| Compound | Space group | System | Theory | Remark | Formation energy [eV] |
|---|---|---|---|---|---|
| Mg12InSn3 | P4/mmm | neutral Mg vacancy (site 5 of 5), 32-atom cell, from the pure elements | r2SCAN+rVV10 | doubtful: it includes the strain energy of another functional's geometry | 0.69 |
| Ga2In2AsSb3 | Amm2 | neutral antisite arsenic on the antimony sublattice (site 1 of 2), 32-atom supercell, referenced to the pure elements | HSE06 hybrid DFT | doubtful: it includes the strain energy of another functional's geometry | -0.30 |
| CdPb2Te3 | P-3m1 | neutral cadmium vacancy defect, 24-atom supercell, referenced to the pure elements | DFT-LDA | - | 1.54 |
| CoCdC2O6 | R-3 | neutral cobalt vacancy defect, 40-atom supercell, referenced to the pure elements | DFT (PBEsol) | - | 1.11 |